Task: estimate the LAK on r2SCAN geometries result for an H atom (neighbours In at 1.83 Å (which has 5 O), In at 2.15 Å (5 O); nearest O at 2.47 and 2.55 Å) at an O vacancy holding one H (charge -1; as H on metal; the missing O was bonded to 3 In and 1 Zn; nearest metals Zn at 1.7 Å, In at 2.0 Å, In at 2.3 Å, In at 2.3 Å and Zn at 3.0 Å) in amorphous InGaZnO4 (remark: such values missed their lab check, which had only other elements; a learned potential made the glass; it may ionize in a larger cell; metals trap two of the electrons, and in HSE06 such forms are almost never as stable as charge +1).
Answer: nuclear quadrupole coupling constant C_Q of ²H 0.056 MHz and asymmetry parameter η of the electric field gradient tensor 0.24